Formula & Symmetry & Case & Functional & Remark & Result \\
\hline
TiNb3Ru4 & Cmmm & - & BLYP & - & electronic density of states near the Fermi level (within about 0.2 eV) 1.036 states/eV per atom \\
Ti2Ru3RhAl2 & P4/mmm & -1% biaxial strain in the (001) plane & r2SCAN & - & electronic density of states near the Fermi level (within about 0.2 eV) 0.290 states/eV per atom; ΔE vs. the undeformed cell 4.624 meV/atom; mean biaxial stress (tension positive) -4.782 GPa \\
tetragonal NbNiAl$_{2}$ & I$\bar{4}$m2, #119 & biaxially strained by +3% in the (001) plane & PBE & - & electronic density of states near the Fermi level (within about 0.2 eV) 0.841 states/eV per atom; ΔE vs. the undeformed cell 15.35 meV/atom; mean biaxial stress (tension positive) 5.229 GPa \\
TaSTe & P-6m2 & - & optB86b-vdW & - & electronic density of states near the Fermi level (within about 0.2 eV) 1.163 states/eV per atom \\
hexagonal close-packed Nb & - & - & PBEsol+SOC & - & electronic density of states near the Fermi level (within about 0.2 eV) 1.366 states/eV per atom \\
cubic LaAl$_{6}$ & Pm$\bar{3}$m, #221 & - & r2SCAN & doubtful: the average over energy may be far from the value at the Fermi level itself, and can even change the other way & electronic density of states near the Fermi level (within about 0.2 eV) 2.275 states/eV per atom \\
cubic GdPtHgCd & F$\bar{4}$3m, #216 & - & LDA+U & - & electronic density of states near the Fermi level (within about 0.2 eV) 0.572 states/eV per atom; Fermi velocity averaged over the Fermi surface 7.086 10⁵ m/s; near-E$_{F}$ spin polarization 5.19 %; highest spin moment of any atom 6.942 Bohr magnetons \\
hexagonal AuCoAs & P$\bar{6}$2m, #189 & at 7.5 GPa & PBE & - & electronic density of states near the Fermi level (within about 0.2 eV) 0.921 states/eV per atom; near-E$_{F}$ spin polarization -57.58 %; highest spin moment of any atom 0.911 Bohr magnetons \\
Pt & Fm-3m & at 15 GPa & AM05 & - & electronic density of states near the Fermi level (within about 0.2 eV) 1.649 states/eV per atom; Fermi velocity averaged over the Fermi surface 4.660 10⁵ m/s \\
HfMoS3 & P21/m & - & PBEsol & - & electronic density of states near the Fermi level (within about 0.2 eV) 0.273 states/eV per atom \\
tetragonal AgCuS & P4/nmm, #129 & at 8 GPa & PBEsol & doubtful & electronic density of states near the Fermi level (within about 0.2 eV) 0.076 states/eV per atom \\
trigonal MoMnP$_{2}$ & P$\bar{3}$m1, #164 & - & PBEsol & - & electronic density of states near the Fermi level (within about 0.2 eV) 0.518 states/eV per atom; Fermi velocity averaged over the Fermi surface 3.792 10⁵ m/s; near-E$_{F}$ spin polarization -1.25 %; highest spin moment of any atom 1.652 Bohr magnetons \\